formula; symmetry; functional; formation energy referenced to the Cc phases of GeSSe and SiSSe [meV/atom]
ordered Si0.5Ge0.5SSe; P1; RPA@r2SCAN; -1.186